First-principles data

gaseous Mg(NH2)(OiPr)⁻, doublet, anion of: amido(isopropoxo)magnesium by ωB97X-D3(BJ) => d(Mg–N) 1.951 Å, d(Mg–O) 1.870 Å, N-Mg-O bond angle 122 °